Task: estimate the HSE06 hybrid DFT result for LiMgAlO3 (Imm2, #44) (temperature: 300, grain: 20).
Answer: HSE06 BTE lattice thermal conductivity κL in the best-conducting direction at 300 K 28.20 W/m·K, κL,avg (300 K, isotopically pure, BTE, HSE06) 22.70 W/m·K, relative contribution of four-phonon processes to the scattering of heat-carrying modes at 300 K, from the Boltzmann transport equation with HSE06 9.0 %, mean free path above which phonons carry half of the heat at 300 K (Boltzmann transport, HSE06) 44.8 nm, lattice contribution to the a-axis thermal conductivity at 300 K (HSE06 + BTE) 28.20 W/m·K and bb component of the lattice thermal conductivity tensor at 300 K (BTE with HSE06 force constants) 22.73 W/m·K

Q: What does r2SCAN meta-GGA give for Zr8O15 (P1, #1)?
A: The calculated bandgap is 1.4 eV.

Task: estimate the r2SCAN meta-GGA result for AgTe2 (P-3m1, #164).
Answer: rms group velocity of electrons at the Fermi energy 10.08 10⁵ m/s, Drude plasma frequency for E ∥ a 6.40 eV, b-axis plasma energy ħω_p 6.40 eV and intraband plasma frequency for c-axis polarisation 7.71 eV

Task: estimate the r2SCAN+rVV10 result for Li7MgCu4Ge3Si (P-43m).
Answer: modulus of rigidity 49 GPa and Young's modulus 120 GPa